Computed values

a freestanding (101)-oriented tetragonal Hf$_{0.5}$Zr$_{0.5}$O$_2$ (P42/nmc) thin film with a thickness of 6 cation layers (indexed on a 3.6 × 3.6 × 5.2 Å cell, Hf and Zr in alternate planes, bare, doped with 2 Gd for Hf and 1 O vacancy per 45 Å² cell, dopants in the outermost cation layer) was studied in PBEsol on r²SCAN+rVV10 geometries (remark: the same calculation in r2SCAN+rVV10 missed its lab check; the doped film is only metastable; the doped film is only metastable with the dopants in the middle), where its segregation energy E$_{seg}$ relative to the centre of the film (negative if favourable) equals -0.624 eV per Gd.